Within GLLB-SC, cubic antiperovskite Ca$_{3}$NSb (on the lattice of Ca3NBi) is found to have an electron band mass of 0.26 m_e. trigonal Pb$_{2}$SnZr$_{3}$O$_{9}$ in P-3m1 (on the lattice of Pb2SnTi3O9) was studied in r2SCAN+rVV10, where its electron band mass equals 0.25 m_e. matlockite (PbFCl) (at 1 GPa) was studied in GGA-PBEsol, where its electron band mass equals 0.41 m_e. scheelite SrWO$_{4}$ in I4$_{1}$/a was studied in optB88-vdW (remark: doubtful), where its electron band mass equals 2.98 m_e. tetragonal CuPb₂TeO₆ in I4/m (under biaxial strain of +1% in the (001) plane) was studied in GGA-PBEsol (remark: doubtful: the gap is so narrow that the bands may be inverted), where its electron band mass equals 1.70 m_e. Within PBE+U, cubic HfO2 in Fm-3m is found to have an electron band mass of 0.82 m_e. rhombohedral Li$_{2}$ZrMoO$_{6}$ in R3 was studied in GGA-PBEsol, where its electron band mass equals 2.69 m_e. A 2D form of MoSe$_{2}$ was studied in WC, where its electron band mass equals 0.50 m_e. monoclinic YAl$_{3}$N$_{4}$ in C2/m was studied in GGA-PBEsol, where its electron band mass equals 0.42 m_e. Within DFT-LDA, monoclinic ordered Sn$_{1.5}$Ge$_{1.5}$N$_{4}$ in Pm (-2% biaxial strain in the (001) plane) is found to have an electron band mass of 0.20 m_e. Within GGA-PBE, a 2D form of PbPS$_{3}$ is found to have an electron band mass of 0.75 m_e. rhombohedral SnIn$_{2}$ZrO$_{6}$ in R32 was studied in GGA-PBE, where its electron band mass equals 0.89 m_e. anhydrite (CaSO4) in Cmcm (-1.6% uniaxial strain along [100]) was studied in r2SCAN meta-GGA, where its electron band mass equals 0.52 m_e. Within GGA-PBE, a sheet of Bi2S3 (+6% uniaxial strain along a shortest lattice vector) is found to have an electron band mass of 0.15 m_e. Within GGA-PBE, trigonal ordered In$_{0.5}$Ga$_{0.5}$N in P3m1 (-1.5% biaxial strain in the (11-20) plane) (remark: doubtful: the gap is so narrow that the bands may be inverted) is found to have an electron band mass of 0.05 m_e. Within GGA-PBE, monoclinic ScAlO$_{3}$ in C2/c is found to have an electron band mass of 2.35 m_e. Within GGA-PBEsol, the calcium gold nitride Ca₂AuN in Fm3̄m, #225 (P = 10 GPa) (remark: doubtful: the gap is so narrow that the bands may be inverted) is found to have an electron band mass of 0.13 m_e. Within rev-vdW-DF2, MgSnO2 in P4mm (remark: doubtful) is found to have an electron band mass of 0.53 m_e. orthorhombic MgSiO$_{3}$ in Ibam was studied in revPBE, where its electron band mass equals 0.50 m_e. Sn2GeSiO8 in P2/m was studied in revPBE+D3(BJ), where its electron band mass equals 0.20 m_e. Within GGA-PBE, monoclinic YInSi$_{2}$O$_{7}$ in C2 is found to have an electron band mass of 0.47 m_e. Within rev-vdW-DF2, hexagonal ordered W$_{0.5}$Mo$_{0.5}$O$_{2}$ in P-6m2 is found to have an electron band mass of 0.65 m_e. K4PbI6 in Pbam was studied in GGA-PBE, where its electron band mass equals 0.90 m_e. Measurements on PbS (halite, Fm-3m) find an electron mass of 0.16 m_e. Within GGA-PBE, hexagonal PbS in P6$_{3}$/mmc is found to have an electron band mass of 0.28 m_e.